Computed values

Li2MgCdAs2 (P-4m2) by HSE06 => calculated Eg^dir 1.618 eV
CaZn3Se3Te (R3m) by r2SCAN+D3(BJ)-ATM => calculated Eg^dir 1.225 eV
Cd2MgS3 (P3m1, #156) by HSE06 => calculated Eg^dir 2.530 eV
lithium phosphate (I-42m, #121) by M08-SO => calculated Eg^dir 11.28 eV; vs experiment: Li3PO4 (γ, Pnma): band gap 8.0 eV (single crystal)
wurtzite aluminum arsenide (P63mc, #186) by r2SCAN0 => calculated Eg^dir 3.500 eV; vs experiment: AlAs (F-43m): smallest direct gap 3.02 eV (300 K)
InBPSb (R3m) by B1WC => calculated Eg^dir 1.420 eV
sulfur dioxide (Ama2, #40) by HSE12 => calculated Eg^dir 6.902 eV
antifluorite magnesium silicide, -1% isotropic strain within the (001) plane by HSE06 => calculated Eg^dir 2.640 eV, energy relative to the unstrained structure 1.919 meV per atom, mean biaxial stress (tension positive) -1.472 GPa; vs experiment: unstrained Mg2Si (Fm-3m): smallest direct gap 2.17 eV